{"formula": "kesterite Cu2ZnSnSe4", "sg": "I-4", "case": "Sb substitutional on Sn (Sb_Sn), in the growth that favours it most", "xc": "r²SCAN with HSE06 band edges", "formation energy with Fermi level in mid gap [eV]": 0.72}
{"formula": "ZnAl2GeN4", "sg": "I-42m", "case": "Ni substitutional on Zn (Ni_Zn), in equilibrium with the phases into which the crystal would decompose", "xc": "r²SCAN with HSE06 band edges", "remark": "further charges may be stable", "formation energy with Fermi level in mid gap [eV]": 2.72}
{"formula": "Ga7Se10", "sg": "R32", "case": "vacancy on the Se sublattice (V_Se), site 9d at 0.59 0 0, in the growth that favours it most", "xc": "r²SCAN+rVV10 with HSE06 band edges", "remark": "further charges may be stable", "formation energy with Fermi level in mid gap [eV]": 1.53}
{"formula": "BaGa2As2", "sg": "P21/c", "case": "S substitutional on As (S_As), site 4e at 0.29 0.11 0.97, in the growth that favours it most", "xc": "r²SCAN+rVV10 with HSE06 band edges", "remark": "further charges may be stable", "formation energy with Fermi level in mid gap [eV]": 1.32}
{"formula": "Cd2Sn2SbP3", "sg": "C2", "case": "C substitutional on P (C_P), site 2b at 0 0.77 0.5, in the growth that favours it most", "xc": "r²SCAN+rVV10 with HSE06 band edges", "formation energy with Fermi level in mid gap [eV]": 2.70}
{"formula": "Cd2GeSiAs4", "sg": "I-4", "case": "In substitutional on Cd (In_Cd), site 2a at 0 0 0, in the growth that favours it most", "xc": "r²SCAN+rVV10 with HSE06 band edges", "formation energy with Fermi level in mid gap [eV]": 0.27}
{"formula": "ScInO3", "sg": "R-3", "case": "vacancy on the O sublattice (V_O), in the growth that favours it most", "xc": "r²SCAN with HSE06 band edges", "remark": "further charges may be stable", "formation energy with Fermi level in mid gap [eV]": 1.24}
{"formula": "half-Heusler DyPtSb", "case": "vacancy on the Sb sublattice (V_Sb), in the growth that favours it most", "xc": "r²SCAN with HSE06 band edges", "remark": "further charges may be stable", "formation energy with Fermi level in mid gap [eV]": 3.03}
{"formula": "AgScP2S6", "sg": "P-31c", "case": "Br substitutional on S (Br_S), in the growth that favours it most", "xc": "r²SCAN+rVV10 with HSE06 band edges", "remark": "further charges may be stable", "formation energy with Fermi level in mid gap [eV]": 1.53}
{"formula": "RbCdCl3", "sg": "Pnma", "case": "Ba substitutional on Rb (Ba_Rb), in the growth that favours it most", "xc": "r²SCAN+rVV10 with HSE06 band edges", "remark": "further charges may be stable", "formation energy with Fermi level in mid gap [eV]": -0.57}
{"formula": "LaGaTe2", "sg": "P21/m", "case": "As substitutional on Te (As_Te), site 2e at 0.72 0.25 0.93, in the growth that favours it most", "xc": "r²SCAN+rVV10 with HSE06 band edges", "remark": "further charges may be stable", "formation energy with Fermi level in mid gap [eV]": 0.61}
{"formula": "BaY4Si5O17", "sg": "P21/m", "case": "F substitutional on O (F_O), site 4f at 0.36 0.67 0.7, in the growth that favours it most", "xc": "r²SCAN with HSE06 band edges", "formation energy with Fermi level in mid gap [eV]": 0.14}
{"formula": "zinc-blende GaN", "sg": "F-43m", "case": "N self-interstitial (N_i), in the growth that favours it most", "xc": "r²SCAN with HSE06 band edges", "formation energy with Fermi level in mid gap [eV]": 5.59}
{"formula": "Bi2(SeO3)3", "sg": "P21/c", "case": "Sn substitutional on Bi (Sn_Bi), site 4e at 0.33 0.13 0.69, in the growth that favours it most", "xc": "r²SCAN with HSE06 band edges", "formation energy with Fermi level in mid gap [eV]": 1.69}
{"formula": "Mg3BN3", "sg": "P4/mmm", "case": "H interstitial (H_i), in the growth that favours it most", "xc": "r²SCAN with HSE06 band edges", "remark": "further charges may be stable", "formation energy with Fermi level in mid gap [eV]": 0.41}
{"formula": "Be4Te3Se", "sg": "P-4m2", "case": "Be self-interstitial (Be_i), in the growth that favours it most", "xc": "r²SCAN with HSE06 band edges", "remark": "further charges may be stable", "formation energy with Fermi level in mid gap [eV]": 3.52}